Computed values

With r²SCAN, we obtain for Te substituting for Sb (10-fold site) in RbKAuSb (space group Amm2) (1 in 8) a length of lattice vector b of 10.71 angstrom.
Calculations on CaPdP (space group Amm2) with r²SCAN yield a length of lattice vector b of 4.074 angstrom, a c lattice constant of 7.061 angstrom, a density of 4.943 g/cm³, a mean NN distance of 2.613 angstrom and an average nearest-neighbor distance around P (CN = 3) of 2.353 angstrom.
With r²SCAN, we obtain for P_{Pb} (site 1 of 2) in Pb3O4 (space group Pbam) (1 in every 12 substituted) a length of lattice vector b of 9.731 angstrom, a c lattice constant of 3.391 angstrom, an average bond length at the dopant site (6 nearest neighbors) of 1.757 angstrom and an atomic volume change ΔΩ/Ω_0 of -4.503 %.
With r²SCAN, we obtain for Se substituting for Ga (site 2 of 2) in monoclinic Ga2S3 (space group Cc) (25% Se) a length of lattice vector b of 6.713 angstrom, a c lattice constant of 7.334 angstrom, an average bond length at the dopant site (4 nearest neighbors) of 2.611 angstrom and an atomic volume change ΔΩ/Ω_0 of 11.47 %.
Calculations on Bi substituting for Te in KTeOF3 (space group P21) (1 in 4) with GGA-PBEsol (remark: doubtful) yield a length of lattice vector b of 4.665 angstrom and an atomic volume change ΔΩ/Ω_0 of -1.675 %.
Calculations on Si_{Ge} (site 2 of 3) in LaYRh2Ge4 (space group C2/m) (1 in every 16 substituted) with r²SCAN yield a length of lattice vector b of 8.902 angstrom, a c lattice constant of 4.359 angstrom, an average bond length at the dopant site (3 nearest neighbors) of 2.481 angstrom and an atomic volume change ΔΩ/Ω_0 of -0.388 %.
Calculations on CaB2N3H13 (space group P21/c) with HSE06+D3 (remark: doubtful: two programs disagree under rVV10) yield a length of lattice vector b of 6.942 angstrom and a c lattice constant of 10.01 angstrom.
With r²SCAN, we obtain for Ta substituting for V in CaV2O6 (space group C2/m) (1 in 6) a length of lattice vector b of 3.669 angstrom, a c lattice constant of 7.205 angstrom and an average bond length at the dopant site (5 nearest neighbors) of 1.931 angstrom.
Calculations on In substituting for Pb (site 1 of 2) in Pb3S2Te (space group C2/c) (1 in 18) with r²SCAN (remark: doubtful) yield a length of lattice vector b of 13.28 angstrom.
Calculations on RbAuO2 (space group P21/m) with HSE yield a length of lattice vector b of 6.008 angstrom, a c lattice constant of 6.604 angstrom, a density of 5.892 g/cm³, a mean NN distance of 2.204 angstrom and an average nearest-neighbor distance around Au (CN = 4) of 1.998 angstrom. In experiments on RbAuO2 (KCuO2 type, Cmcm), the density is 6.2 g/cm³ (X-ray diffraction).
Calculations on vanadium incorporated on the Mo sublattice (next to 1 S, 2 Se and 3 Te) in Mo3S2SeTe3 (space group Cm) (1 in every 15 substituted) with r²SCAN+rVV10 yield a length of lattice vector b of 3.390 angstrom, a c lattice constant of 10.89 angstrom, an average bond length at the dopant site (6 nearest neighbors) of 2.554 angstrom and an atomic volume change ΔΩ/Ω_0 of -0.678 %.
With r²SCAN, we obtain for Mg_{Tl} (site 1 of 2) in FrTl3I4 (space group Cmmm) (1 in every 12 substituted) a length of lattice vector b of 14.41 angstrom, an average bond length at the dopant site (6 nearest neighbors) of 3.002 angstrom and an atomic volume change ΔΩ/Ω_0 of -3.104 %.
With r²SCAN+D3(BJ), we obtain for ZrIBr (space group Cm) a length of lattice vector b of 3.626 angstrom, a c lattice constant of 6.638 angstrom, a density of 5.542 g/cm³, a mean NN distance of 2.820 angstrom and an average nearest-neighbor distance around Br (CN = 3) of 2.805 angstrom.
With r²SCAN, we obtain for Ga_{Si} (site 2 of 3) in SiC (space group C2) (1 in every 15 substituted) (remark: doubtful: two programs disagree under PBEsol) a length of lattice vector b of 14.03 angstrom and an average bond length at the dopant site (2 nearest neighbors) of 1.949 angstrom.
Calculations on Nb2Mo2C3 (space group C2/m) with r²SCAN yield a length of lattice vector b of 3.117 angstrom.
Calculations on B_{N} (site 2 of 2) in AgC4N3 (space group Ima2) (B doping level: 16.7%) with r²SCAN+D3(BJ) (remark: doubtful) yield a length of lattice vector b of 11.34 angstrom, a c lattice constant of 5.412 angstrom and an atomic volume change ΔΩ/Ω_0 of 5.653 %.
Calculations on K2BF6 (space group Cm) with r²SCAN yield a length of lattice vector b of 5.274 angstrom and a lattice angle β of the conventional cell of 91.93 degrees.
Calculations on Na2LaTcN4 (space group C2) with GGA-PBEsol (remark: doubtful) yield a length of lattice vector b of 9.525 angstrom.
With r²SCAN, we obtain for Al_{Zn} (site 6 of 8) in ordered ZnS0.625Te0.375 (space group Cm) (Al doping level: 12.5%) a length of lattice vector b of 4.127 angstrom, a c lattice constant of 6.843 angstrom, an average bond length at the dopant site (4 nearest neighbors) of 2.453 angstrom and an atomic volume change ΔΩ/Ω_0 of 1.593 %.
Calculations on SnSi3S4Te4 (space group P1) with r²SCAN+D3(BJ) (remark: doubtful: two programs disagree under rev-vdW-DF2) yield a length of lattice vector b of 7.548 angstrom.
With r²SCAN, we obtain for CoNi3Al4 (space group Pmmm) a length of lattice vector b of 4.056 angstrom and a c lattice constant of 8.128 angstrom.
Calculations on MgCd3Sn2O6 (space group Pm) with r²SCAN+D3(BJ) yield a length of lattice vector b of 3.321 angstrom and a c lattice constant of 8.591 angstrom.
With r²SCAN, we obtain for Br_{S} (next to 2 Ca and 4 Sn) in CaSn3S4 (space group Cmmm) (1 in every 16 substituted) a length of lattice vector b of 11.72 angstrom, a c lattice constant of 4.089 angstrom and an average bond length at the dopant site (6 nearest neighbors) of 3.156 angstrom.
Calculations on Bi_{Sn} in Ca2SnTe3 (space group Immm) (Bi doping level: 20%) with GGA-PBEsol (remark: doubtful: the k-mesh, or the interpolation on it, may be too coarse) yield a length of lattice vector b of 6.337 angstrom and an average bond length at the dopant site (6 nearest neighbors) of 3.173 angstrom.